First-principles data

Calculations on AuNbRh2 in Pmmn, #59 with r²SCAN yield an ε″ (interband, 0.5 eV) of 51, an ε″ (interband, 0.75 eV) of 59, an ε″ (interband, 1 eV) of 46, an ε″ (interband, 1.25 eV) of 37, an ε″ (interband, 1.5 eV) of 34 and an ε″ (interband, 2 eV) of 32.